Computed values

NiPbF6 (R-3, #148) was studied in DFT-HSE06, where its E_f equals -2.2 eV atom⁻¹.

Within DFT-HSE06, Y2TiAlC (P4/mmm, #123) is found to have a computed Eg of 0.0 eV.